Computed values

Calculations on Co3BGe (I4/mcm, No. 140) with GGA-PBE yield a lattice parameter a of 5.243 angstrom and a c of 7.822 angstrom.